Calculated properties

1. an N vacancy near the interface of pseudomorphic Al0.5Ga0.5N on GaN(0001), 6.1 Å into the Al0.5Ga0.5N from interface 1, the Ga face, (0001), of GaN against Al0.5Ga0.5N, at a site bonded to 2 Al + 2 Ga: HSE06 (remark: one site in one model; one charge is only metastable; this method missed its lab check; includes rebonding) vertical charge transition level above the GaN VBM (charge -1 → 0) 2.75 eV, ionic relaxation energy in charge state 0 after a vertical transition from charge state -1 0.81 eV, 1D configuration coordinate offset ΔQ, charge states 0/-1 4.7 amu^½ Å
2. an N vacancy near the interface of SiO2 on GaN(1-100), 0.5 Å into the GaN from interface 1, at a site bonded to 3 Ga + 1 Si: HSE06 (remark: one site in one model; includes a wider rearrangement of the stack; the carrier is trapped on other atoms nearby; this method missed its lab check; includes rebonding) vertical charge transition level above the GaN VBM (charge -1 → 0) 1.26 eV, ionic relaxation energy in charge state 0 after a vertical transition from charge state -1 1.73 eV, 1D configuration coordinate offset ΔQ, charge states 0/-1 18.1 amu^½ Å